Simulation summary

crystal; space group; case; theory; remark; result
wurtzite AlN; P63mc; Li on Al's site next to interstitial H, in its lowest form at each charge; hybrid DFT (HSE06); "the spin is unsure; not checked against measurements"; "trace of the relaxation volume tensor for q = +1, E_F at the VBM 6.7 Å3; trace of the relaxation volume tensor for q = +1, E_F at the CBM 13.7 Å3; dΔE_f/dε for (001) in-plane biaxial strain (positive in tension), q = +1, ε_F = 0 at the VBM -16 meV/%; rate of change of the formation energy with uniaxial-stress tensile strain along [100], q = +1, Fermi energy at the valence band edge, lowest value over orientations -9 meV/%; maximum strain derivative of the defect formation energy over orientations, uniaxial tension along [100], charge state +1, Fermi level at the VBM -4 meV/%"
rhodium silicide RhSi; Pnma; off-center H on Rh's site; DFT (r2SCAN); -; "Ω_rel (supercell size: 192 sites) -0.2 Å3; shortest defect–Rh distance 1.67 angstrom; off-center displacement of the H defect atom 1.27 angstrom; Bader charge of the H defect atom -0.39 e"
α-Al₂O₃; R3̄c; nitrogen incorporated on the oxygen sublattice (NO), charge-state-specific ground-state geometry; DFT (r2SCAN); not checked against measurements; defect relaxation volume for q = 0 2.3 Å3
cubic Sc₂O₃; -; magnesium incorporated on the scandium sublattice (MgSc), charge-state-specific ground-state geometry; DD-r2SCAN; not checked against measurements; "trace of the relaxation volume tensor for q = -1, E_F at the VBM -1.0 Å3; trace of the relaxation volume tensor for q = -1, E_F at the CBM -2.3 Å3; dΔE_f/dε for (001) in-plane biaxial strain (positive in tension), q = -1, ε_F = 0 at the VBM 13 meV/%; rate of change of the formation energy with uniaxial-stress tensile strain along [110], q = -1, Fermi energy at the valence band edge, lowest value over orientations 0 meV/%; maximum strain derivative of the defect formation energy over orientations, uniaxial tension along [110], charge state -1, Fermi level at the VBM 11 meV/%"
fcc Rh; -; substitutional rhenium dopant (ReRh); DFT (r2SCAN); the same calculation in PBEsol missed its lab check; "defect relaxation volume 0.8 Å3; dE_f/dε for biaxial strain in the (111) plane, tension positive -20 meV/%; strain derivative of the defect formation energy under uniaxial tension along [100] -5 meV/%"
monoclinic HfO2; P21/c; Al on Hf's site next to interstitial H, in its lowest form at each charge; DFT (r2SCAN); not checked against measurements; "trace of the relaxation volume tensor for q = -2, E_F at the VBM 1.2 Å3; trace of the relaxation volume tensor for q = -2, E_F at the CBM -0.6 Å3; dΔE_f/dε for (001) in-plane biaxial strain (positive in tension), q = -2, ε_F = 0 at the VBM 70 meV/%; slope of defect formation energy vs. tensile strain, uniaxial stress along [100], charge -2, Fermi level at the valence band edge -94 meV/%"
rhombohedral LaAlO₃; R3̄c; fluorine–hydrogen defect pair (F_O–Hᵢ), charge-state-specific ground-state geometry; DD-r2SCAN; "rough, as the host's stress is far from linear; the pair may not be bound; not checked against measurements"; "trace of the relaxation volume tensor for q = +2, E_F at the VBM 4.9 Å3; trace of the relaxation volume tensor for q = +2, E_F at the CBM 2.3 Å3; dΔE_f/dε for (001) in-plane biaxial strain (positive in tension), q = +2, ε_F = 0 at the VBM -101 meV/%; rate of change of the formation energy with uniaxial-stress tensile strain along [100], q = +2, Fermi energy at the valence band edge, lowest value over orientations -66 meV/%; maximum strain derivative of the defect formation energy over orientations, uniaxial tension along [100], charge state +2, Fermi level at the VBM 52 meV/%"
diamond-cubic Ge; -; substitutional indium dopant (InGe), charge-state-specific ground-state geometry; DD-r2SCAN; -; "trace of the relaxation volume tensor for q = -1, E_F at the VBM 11.4 Å3; trace of the relaxation volume tensor for q = -1, E_F at the CBM 3.7 Å3; dΔE_f/dε for (001) in-plane biaxial strain (positive in tension), q = -1, ε_F = 0 at the VBM -68 meV/%; slope of defect formation energy vs. tensile strain, uniaxial stress along [110], charge -1, Fermi level at the valence band edge -34 meV/%"
4H-SiC; -; fluorine–phosphorus defect pair (FC–PC), charge-state-specific ground-state geometry; DD-r2SCAN; not checked against measurements; "defect relaxation volume for q = 0 17.1 Å3; strain derivative of the formation energy in charge state 0 under tensile biaxial strain in the (001) plane -173 meV/%; lowest slope of formation energy vs. tensile strain among defect orientations, uniaxial stress along [100], charge 0 -185 meV/%; highest slope of formation energy vs. tensile strain among defect orientations, uniaxial stress along [100], charge 0 5 meV/%"
β-Ga2O3; C2/m; C on O's site next to a vacancy of O, in its lowest form at each charge; DFT (r2SCAN); not checked against measurements; "defect relaxation volume for q = 0 10.0 Å3; strain derivative of the formation energy in charge state 0 under tensile biaxial strain in the (001) plane -168 meV/%; dE_f/dε (uniaxial stress ∥ [100], tensile ε > 0, q = 0) -72 meV/%"
indium gallium zinc oxide InGaZnO₄; P2/m; indium–oxygen divacancy (VIn–VO), cation-ordered structure, lowest-energy configuration for each charge state; DD-r2SCAN; not checked against measurements; "trace of the relaxation volume tensor for q = -1, E_F at the VBM 2.4 Å3; trace of the relaxation volume tensor for q = -1, E_F at the CBM -1.3 Å3; dΔE_f/dε for (001) in-plane biaxial strain (positive in tension), q = -1, ε_F = 0 at the VBM 26 meV/%; slope of defect formation energy vs. tensile strain, uniaxial stress along [100], charge -1, Fermi level at the valence band edge 46 meV/%"
nickel silicide NiSi; Pnma; interstitial fluorine (Fᵢ) diffusion, on the way F takes a site of Si and pushes that atom out, at the highest saddle for diffusion along [010], F next to 2 Si and 2 Ni; DFT (r2SCAN); rough, from a coarse k-mesh; defect relaxation volume 12.3 Å3
CoSi2; Fm-3m; Mg on Si's site; DFT (r2SCAN); -; "Ω_rel (supercell size: 192 sites) 6.9 Å3; shortest defect–Co distance 2.41 angstrom; Bader charge of the Mg defect atom 1.59 e"
beta-Si₃N₄; P6₃/m; platinum interstitial (Ptᵢ), charge-state-specific ground-state geometry; DFT (r2SCAN); not checked against measurements; "trace of the relaxation volume tensor for q = -2, E_F at the VBM 4.8 Å3; trace of the relaxation volume tensor for q = -2, E_F at the CBM 0.2 Å3; dΔE_f/dε for (001) in-plane biaxial strain (positive in tension), q = -2, ε_F = 0 at the VBM -41 meV/%; slope of defect formation energy vs. tensile strain, uniaxial stress along [100], charge -2, Fermi level at the valence band edge -12 meV/%"
Al-Sc compound Al₃Sc; Pm3̄m; V_Al migration, self-diffusion; DFT (r2SCAN); -; "ground-state relaxation volume -0.7 Å3; relaxation volume at the saddle point 2.7 Å3"
monoclinic ZrO₂; P2₁/c; germanium–oxygen defect pair (Ge_Zr–Oᵢ), charge-state-specific ground-state geometry; DD-r2SCAN; not checked against measurements; "defect relaxation volume for q = 0 8.7 Å3; strain derivative of the formation energy in charge state 0 under tensile biaxial strain in the (001) plane 21 meV/%; dE_f/dε (uniaxial stress ∥ [100], tensile ε > 0, q = 0) 8 meV/%"
α-quartz SiO2; P3221; As on Si's site next to N on O's site, in its lowest form at each charge; DD-r2SCAN; not checked against measurements; "defect relaxation volume for q = 0 -0.2 Å3; strain derivative of the formation energy in charge state 0 under tensile biaxial strain in the (001) plane 4 meV/%; lowest slope of formation energy vs. tensile strain among defect orientations, uniaxial stress along [100], charge 0 -3 meV/%; highest slope of formation energy vs. tensile strain among defect orientations, uniaxial stress along [100], charge 0 12 meV/%"
diamond cubic Si; Fd-3m; B on Si's site next to a vacancy of Si, in its lowest form at each charge; DFT (r2SCAN); -; "defect relaxation volume for q = 0 -21.5 Å3; (dE_f/dε_∥)_min over orientations, (001) biaxial strain, tension positive, q = 0 125 meV/%; maximum dE_f/dε over defect orientations for biaxial tensile strain in the (001) plane, charge state 0 243 meV/%; lowest slope of formation energy vs. tensile strain among defect orientations, uniaxial stress along [110], charge 0 22 meV/%; highest slope of formation energy vs. tensile strain among defect orientations, uniaxial stress along [110], charge 0 206 meV/%"
rock-salt ZrN; Fm3̄m; chromium incorporated on the zirconium sublattice (CrZr); DFT (r2SCAN); not checked against measurements; "defect relaxation volume -5.0 Å3; on-site magnetic moment of the solute 2.5 Bohr magnetons; change in total magnetic moment due to the defect 2.4 Bohr magnetons; dE_f/dε for biaxial strain in the (001) plane, tension positive 130 meV/%; strain derivative of the defect formation energy under uniaxial tension along [100] 53 meV/%"
wurtzite GaN; P63mc; interstitial Rh, in its lowest form at each charge; hybrid DFT (HSE06); not checked against measurements; "trace of the relaxation volume tensor for q = +1, E_F at the VBM 16.6 Å3; trace of the relaxation volume tensor for q = +1, E_F at the CBM 22.7 Å3; dΔE_f/dε for (001) in-plane biaxial strain (positive in tension), q = +1, ε_F = 0 at the VBM -396 meV/%; slope of defect formation energy vs. tensile strain, uniaxial stress along [100], charge +1, Fermi level at the valence band edge -134 meV/%"
C11b MoSi₂; -; arsenic incorporated on the silicon sublattice (AsSi); DFT-PBEsol; not checked against measurements; "defect relaxation volume 2.6 Å3; dE_f/dε for biaxial strain in the (001) plane, tension positive -91 meV/%; strain derivative of the defect formation energy under uniaxial tension along [100] -34 meV/%"
TiSi2; Cmcm; off-center N on Si's site, the 4c Si site whose nearest neighbor is Si at 2.51 Å; DFT (r2SCAN); another form has nearly the same energy; "Ω_rel (supercell size: 216 sites) 2.0 Å3; shortest defect–Si distance 1.76 angstrom; off-center displacement of the N defect atom 1.38 angstrom; Bader charge of the N defect atom -2.15 e"
Al3Zr; Pm-3m; Al vacancy; DFT (r2SCAN); -; Ω_rel (supercell size: 108 sites) -3.2 Å3
cubic Y2O3; Ia-3; interstitial B, in the lowest form on its migration path; DFT (r2SCAN); "a rival form or path lies close; an unsure charge correction; not checked against measurements"; "trace of the relaxation volume tensor for q = +3, E_F at the VBM 11.9 Å3; trace of the relaxation volume tensor for q = +3, E_F at the CBM 25.0 Å3"